Calculated properties

crystal; symmetry; case; functional; result; experimental value
WPd6Zn; P4/mmm; -; r2SCAN; DOS within ~0.2 eV of EF 0.329 states/eV per atom; -
SrMgGa2Al; I-4m2; -; PBEsol; "DOS within ~0.2 eV of EF 0.280 states/eV per atom; arithmetic mean of the Voigt and Reuss shear moduli 41.92 GPa; Hill-averaged Young's modulus 99.68 GPa; elastic stiffness c11 96.00 GPa; elastic stiffness c12 34.91 GPa; elastic stiffness c13 27.81 GPa"; -
D019 Fe3Ga; -; +1.6% equibiaxial strain in (10-10); PBEsol; "DOS within ~0.2 eV of EF 0.724 states/eV per atom; spin polarization near EF -5.16 %; maximum atom-resolved spin moment 2.249 Bohr magnetons; elastic strain energy 4.989 meV per atom; mean biaxial stress (tension positive) 4.496 GPa"; unstrained Fe3Ga (Fm-3m): ordered moment = 2.18 μB (for Fe, 298 K, site D)
YNiSiN; P4/nmm; on the lattice of LaNiSiN; TPSS; DOS within ~0.2 eV of EF 0.439 states/eV per atom; -